Simulation summary

Q: What does GGA-PBEsol give for KNaO8I2 in #166?
A: The mean electron mass is 0.59 m_e.

Q: What does RPBE give for Li2Be2GeS in P4mm?
A: The mean electron mass is 0.57 m_e.

Q: What does r²SCAN+D3(BJ)-ATM give for SbScSe2Te in #160 (remark: doubtful)?
A: The mean electron mass is 0.54 m_e.

Q: What does r²SCAN give for Cd3Be3S5Se in P3m1 (-1% uniaxial strain along [0001])?
A: The mean electron mass is 0.27 m_e.

Q: What does GGA-PBE give for CdPtF6 in R-3m?
A: The mean electron mass is 1.57 m_e.

Task: estimate the mBJ result for RbAlSiO4 in #173 (same cell size and shape as KAlSiO4).
Answer: mean electron mass 0.53 m_e

Task: estimate the WC result for wurtzite MgO in #186 (at 3 GPa).
Answer: mean electron mass 0.35 m_e

Q: What does GGA-PBE give for Cd3AlGaSnO8 in #8 (+1% equibiaxial strain in (010))?
A: The mean electron mass is 0.17 m_e.

Q: What does GGA-PBEsol give for Ge3Hf3N8 in #174 (-2% equibiaxial strain in (0001))?
A: The mean electron mass is 0.31 m_e.

Task: estimate the r²SCAN result for KScTi2O6 in #123 (remark: doubtful).
Answer: mean electron mass 0.62 m_e

Q: What does mBJ give for AgHgBiS3 in #9?
A: The mean electron mass is 0.77 m_e.

Task: estimate the GGA-PBEsol result for SnGe6SeTe6 in #8 (+1.5% uniaxial strain parallel to [100]).
Answer: mean electron mass 0.26 m_e

Q: What does GGA-PBEsol give for BaSnZr2O6 in #25 (-0.5% equibiaxial strain in (001))?
A: The mean electron mass is 0.78 m_e.

Q: What does r²SCAN give for KTaO3 in #221?
A: The mean electron mass is 0.42 m_e.
Measurements on it find an electron mass of 0.8 m_e (perovskite, density-of-states, Seebeck coefficient).

Task: estimate the r²SCAN result for K5LiS6 in #38 (remark: doubtful: the result may have an error that comes from the set-up or the analysis).
Answer: mean electron mass 0.56 m_e

Q: What does GGA-PBEsol give for In2SiGeO7 in #8 (-0.8% uniaxial strain parallel to [001])?
A: The mean electron mass is 0.29 m_e.

Q: What does r²SCAN give for CsAsF6 in #148?
A: The mean electron mass is 0.92 m_e.

Q: What does SCAN give for InGaAsP in Cm (-1% biaxial strain in the (010) plane)?
A: The mean electron mass is 0.06 m_e.

Task: estimate the MS2 result for TaNb2AsO10 in #6 (same cell size and shape as TaNb2VO10).
Answer: mean electron mass 1.15 m_e

Task: estimate the DFT-LDA result for InGa2AlO6 in #8 (at 12 GPa).
Answer: mean electron mass 0.24 m_e

Q: What does r²SCAN give for K6NbAsSe8 in #146?
A: The mean electron mass is 0.68 m_e.

Task: estimate the PBE+D3 result for ZnSiO3 in Cm (+1% uniaxial strain along [001]).
Answer: mean electron mass 0.31 m_e

Task: estimate the GGA-PBEsol result for Sc3InAlN5 in #107 (+1% equibiaxial strain in (110)) (remark: doubtful: the gap is so narrow that the bands may be inverted).
Answer: mean electron mass 0.24 m_e

Task: estimate the DFT-LDA result for MgZn7O8 in #6 (+1.6% strain along [010], no Poisson relaxation).
Answer: mean electron mass 0.17 m_e

Q: What does r²SCAN give for Nb2S5 in #55?
A: The mean electron mass is 0.48 m_e.

Task: estimate the GGA-PBEsol result for Sn4S5Se3 in Cm.
Answer: mean electron mass 0.36 m_e

Q: What does GGA-PBEsol give for SnSi7C8 in #6 (+2.25% shear, axes [010] and [001])?
A: The mean electron mass is 0.35 m_e.

Task: estimate the GGA-PBE result for Al2B3N3P2 in #8 (at 5 GPa).
Answer: mean electron mass 0.47 m_e

Q: What does GGA-PBE give for Ca2BiNbO6 in #38?
A: The mean electron mass is 0.94 m_e.

Task: estimate the GGA-PBEsol result for a sheet of In3GaSe3S (-0.75% biaxial strain in its plane).
Answer: mean electron mass 0.19 m_e

Task: estimate the GGA-PBE result for YGa2BN4 in #156 (same cell size and shape as ScGa2BN4).
Answer: mean electron mass 0.27 m_e

Task: estimate the GGA-PBE result for CsKH6SnO6 in #146.
Answer: mean electron mass 0.45 m_e